Simulation summary

ZnSbO3F in Immm, (010) surface
functional: r²SCAN+rVV10
semilocal electron affinity: 6.49 eV
semilocal ionisation energy: 8.33 eV

tetragonal RbLiO in I41/acd, #142, (001) surface plane
functional: r2SCAN meta-GGA
semilocal electron affinity: -1.35 eV
semilocal ionisation energy: 1.56 eV

rhombohedral Zn2Ni(BF4)2F6 in R-3, #148, (0001) surface plane
functional: r²SCAN+rVV10
semilocal electron affinity: 9.18 eV
semilocal ionisation energy: 11.15 eV

triclinic WBS4 in P1, #1, (001) surface plane
functional: r²SCAN+rVV10
semilocal electron affinity: 3.62 eV
semilocal ionisation energy: 5.72 eV

triclinic Y7Cu3Te12 in P1, #1, (-113) surface plane
functional: r²SCAN+rVV10
remark: a learned potential puts a cut that couldn't be used 0.21 J/m² lower
semilocal electron affinity: 4.17 eV
semilocal ionisation energy: 4.83 eV

monoclinic TlIn7P8S32 in P2, #3, (100) surface plane
functional: r²SCAN+rVV10
semilocal electron affinity: 4.58 eV
semilocal ionisation energy: 6.79 eV

monoclinic In2P2Se3S5 in Cm, #8, (001) surface plane
functional: r²SCAN+rVV10
semilocal electron affinity: 4.60 eV
semilocal ionisation energy: 6.13 eV

orthorhombic BaB2Se6 in Cmce, #64, (001) surface plane
functional: r²SCAN+rVV10
semilocal electron affinity: 3.74 eV
semilocal ionisation energy: 5.70 eV